{"formula": "ordered In0.25Ga0.75Se", "sg": "P3m1, #156", "xc": "PBE+D3(BJ)", "unit-cell parameter a [Å]": 3.832, "unit cell dimension c [Å]": 16.07}
{"formula": "ordered Cd0.25Hg0.75Te", "sg": "Pmm2, #25", "xc": "GGA-PBEsol", "unit-cell parameter a [Å]": 4.603, "b lattice parameter [Å]": 18.41, "unit cell dimension c [Å]": 6.498}